crystal, space group, system, method, remark, result
Ru₂Co₃Ni₉Zn₂, Fmm2, -, r2SCAN meta-GGA, doubtful: it includes the strain energy of another functional's geometry, ΔHf 0.02 eV atom⁻¹
ordered Mg₀.₅Cd₀.₂₅Zn₀.₂₅Te, R3m, "neutral vacant tellurium site (next to 1 Cd and 3 Zn), 32-atom host supercell, chemical potentials taken from the elemental phases", DFT (PBEsol), -, formation energy 2.71 eV
antiperovskite Co₄N, -, "phosphorus dopant on a nitrogen site, substituted fraction x = 1/8", DFT (PBEsol), -, substitution energy E_sub 0.73 eV
monoclinic ZrO₂, P2₁/c, "lutetium dopant on a zirconium site, x_Lu = 12.5%", r2SCAN meta-GGA, -, cell length a 5.223 Å; unit-cell parameter b 5.225 Å; cell parameter along the c axis 5.345 Å; average distance from the dopant site to its 7 nearest neighbors 2.242 Å; lattice volume change on a per-atom basis 1.456 %
TaNi₅, Cmmm, "hafnium dopant on a tantalum site, substituted fraction x = 1/6", HSE12, -, DOS within ~0.4 eV of EF 0.377 states/eV per atom
high-temperature hexagonal BaAl₂O₄, -, "hydrogen dopant on an oxygen site (5-fold site), substituted fraction x = 1/24", r2SCAN meta-GGA, -, total magnetization of the cell 1 μ_B; maximum spin magnetic moment on a single atom 0.029 μ_B
Sc₃BiTe₂, I4/mmm, -, DFT-LDA, doubtful: it includes the strain energy of another functional's geometry, ΔHf -1.06 eV atom⁻¹
RhNi₄, I4/m, -, DFT (PBEsol), -, ΔHf 0.02 eV atom⁻¹
SrZrPI(112̄0) slab, R3m, slab thickness = 6.1 Å, r2SCAN meta-GGA, -, mean distance to the closest neighbouring atom 2.777 Å; slab thickness d between the centres of the outermost atoms 4.532 Å; shortest nearest-neighbor distance 2.512 Å
ZrPd₂Si₂, Cmc2₁, -, HSE12s, -, calculated Eg 0.00 eV
Nb2Mo, I4/mmm, "(001) surface, 4.9 Å film", WC, doubtful: it includes the strain energy of another functional's geometry, surface energy σ 2.67 J/m^2
La2PtSe, R-3m, -, HSE03, -, calculated Eg 0.00 eV